A neutral Ca monovacancy (site 2 of 3) in VCa5O6 (C2/m, No. 12) (relative to the pure elements, supercell of 36 atoms) was studied in GGA-PBEsol (remark: not the ground state), where its defect formation energy equals 2.21 eV.